YF<sub>3</sub>(111) with a Rh(111) overlayer by r2SCAN+rVV10 => vertical distance across the interface 2.00 Å
MgF<sub>2</sub>(110) with an Au(111) overlayer by r2SCAN+rVV10 => vertical distance across the interface 2.42 Å
YAlO<sub>3</sub>(100) with a Mo(110) overlayer by r2SCAN+rVV10 => vertical distance across the interface 1.86 Å
polar orthorhombic hafnia-structured HfO<sub>2</sub>(100) with a TiN(001) overlayer by r2SCAN+rVV10 => vertical distance across the interface 1.84 Å
LaScO<sub>3</sub>(100) with a NiAl(110) overlayer by r2SCAN+rVV10 => vertical distance across the interface 2.10 Å
Mg-terminated KMgF<sub>3</sub>(001) with a Pt(111) overlayer by r2SCAN+rVV10 => vertical distance across the interface 2.77 Å
Ni(001) on Sr-ended SrHfO3(010) (orthorhombic perovskite structure) by r2SCAN+rVV10 => vertical distance across the interface 2.28 Å
Li<sub>2</sub>CO<sub>3</sub>(001) with a Ru(0001) overlayer by r2SCAN+rVV10 => vertical distance across the interface 2.55 Å